Computed values

wurtzite ZnO (space group P63mc), vacancy of Zn, charge -1, spin 1/2, about Cs symmetry, nucleus: Zn with 4 O at 1.89 to 2.02 Å, 5.18 Å from the atom with the most spin, mean of 2 alike by hybrid DFT (HSE06) (remark: the isotropic part lacks core polarization) => principal ⁶⁷Zn hyperfine value (smallest in size) -0.66 MHz, principal ⁶⁷Zn hyperfine value (middle in size) -1.00 MHz, principal ⁶⁷Zn hyperfine value (largest in size) -1.18 MHz
InGaZnO4 (space group P2/m), (N_O + N_O) complex, Ga and Zn ordered in rows, charge +3, spin 1/2, on the O site with 2 Ga and 2 Zn at a mean 1.99 Å and the O site with 1 Ga and 3 In at a mean 2.15 Å, about Cs symmetry, nucleus: Zn with 3 O at 1.92 to 1.94 Å, 3.22 Å from the atom with the most spin, mean of 2 alike by hybrid DFT (HSE06) (remark: the isotropic part lacks core polarization) => principal ⁶⁷Zn hyperfine value (smallest in size) 2.12 MHz, principal ⁶⁷Zn hyperfine value (middle in size) 3.17 MHz, principal ⁶⁷Zn hyperfine value (largest in size) 6.19 MHz